DFT results

1. ordered HgS0.25Te0.25Se0.5 in Cm, #8: r2SCAN0 (remark: doubtful: it includes the strain energy of another functional's geometry) E_mix (ref. Hg4SSe3 and Hg4STe3, both Cm) 9.098 meV/atom